Calculated properties

At the vdW-DF level, ZrTeSe (space group P-3m1) shows a mean density of states in a window of roughly ±0.4 eV centred on EF of 0.277 states/eV per atom.
At the r2SCAN+rVV10 level, TaPt4S7Se3 (space group P3m1) shows a mean density of states in a window of roughly ±0.4 eV centred on EF of 0.219 states/eV per atom.
According to LDA, IrMn (space group P4/mmm) (+1% biaxial strain in the (001) plane) has a mean density of states in a window of roughly ±0.4 eV centred on EF of 0.988 states/eV per atom, a largest local spin magnetic moment μ_spin of 1.658 Bohr magnetons, a spin-orbit-induced magnetic anisotropy energy (positive for an easy axis) of 0.315 meV/atom, a magneto-crystalline anisotropy energy (MAE) per volume (positive values favour an easy axis) of 4.068 MJ/m³, an element-resolved orbital moment for the most magnetic element of 0.043 Bohr magnetons and an energy relative to the unstrained structure of 4.037 meV/atom.
According to r²SCAN, Co₈NbTiW₂ (space group P3m1) has a mean density of states in a window of roughly ±0.4 eV centred on EF of 1.108 states/eV per atom, a DOS spin polarization near EF of -30.01 % and a largest local spin magnetic moment μ_spin of 1.735 Bohr magnetons.
According to MS-B86bl, Ag₂GaInPt₄ (space group P4/mmm) (+2% biaxial strain in (001), no Poisson relaxation) has a mean density of states in a window of roughly ±0.4 eV centred on EF of 0.294 states/eV per atom.
At the HSE06 level, Ba₃Ge₃Pb₂SbSr₃ (space group C2) shows a mean density of states in a window of roughly ±0.4 eV centred on EF of 0.425 states/eV per atom.
According to HSE06, Ba₃CoLa₆Ni₂ (space group P3̄1m) has a mean density of states in a window of roughly ±0.4 eV centred on EF of 0.997 states/eV per atom.
At the r²SCAN level, Au₄BaSi₄Sr₃ (space group C2/m) shows a mean density of states in a window of roughly ±0.4 eV centred on EF of 0.585 states/eV per atom.
According to PBEsol, In5BP6 (space group C2/m) (at 10 GPa) has a mean density of states in a window of roughly ±0.4 eV centred on EF of 0.335 states/eV per atom.
According to vdW-DF-cx, CaCu₃Si₂ (space group C2/m) has a mean density of states in a window of roughly ±0.4 eV centred on EF of 0.398 states/eV per atom.
At the OFR2 level, Ag₂CoCu₆Ni₆ (space group Fmm2) (pressure: 2 GPa) shows a mean density of states in a window of roughly ±0.4 eV centred on EF of 0.856 states/eV per atom, a DOS spin polarization near EF of -52.72 % and a largest local spin magnetic moment μ_spin of 1.777 Bohr magnetons.
At the r²SCAN level, In5AlP3Sb3 (space group Amm2) (+2.4% uniaxial strain along [010], other dimensions held) shows a mean density of states in a window of roughly ±0.4 eV centred on EF of 0.350 states/eV per atom, an energy relative to the unstrained structure of 5.271 meV/atom and an axial stress under uniaxial loading (tensile positive) of 2.757 GPa.